DFT results

1. Sb2S3 in P21/m: HSE06+D3(BJ) calculated smallest direct gap 1.539 eV, hole mass (harmonic mean over directions) 0.245 m_e, median energy of the optical transitions 3.472 eV; vs lab value: Sb2S3 (Pnma): smallest direct gap 1.72 eV (single crystal, direct, optical absorption)
2. SnO2 in P42/mnm, lattice parameters set to TiO2 values: DFT-LDA calculated smallest direct gap 2.852 eV; vs lab value: unstrained SnO2 (P42/mnm): band gap 3.5 eV (approximate)